DFT results

With DFT-HSE06, we obtain for Os on Al's site in wurtzite AlN [P63mc] (charge -2, spin 3/2, about C3v symmetry, nucleus: Al with 4 N at 1.82 to 1.93 Å, 2.84 Å from the atom with the most spin, mean of 3 alike) (remark: the isotropic part lacks core polarization) a smallest-magnitude principal value of the ²⁷Al hyperfine tensor of 2.49 MHz, a ²⁷Al principal hyperfine constant A$_{ii}$ (middle in magnitude) of 3.45 MHz and a largest-magnitude principal value of the ²⁷Al hyperfine tensor of 4.93 MHz.